Os on Sn's site in rutile SnO2 (space group P42/mnm) (charge +1, spin 3/2, about D2h symmetry, nucleus: Sn with 6 O at 2.05 to 2.13 Å, 3.74 Å from the atom with the most spin, mean of 4 alike) was studied in r²SCAN on HSE06 geometries (remark: the isotropic part lacks core polarization), where its isotropic ¹¹⁹Sn hyperfine coupling constant A<sub>iso</sub> equals -22.7 MHz and its axial component b of the tin-119 hyperfine tensor (A∥ = A<sub>iso</sub> + 2b) equals -1.56 MHz.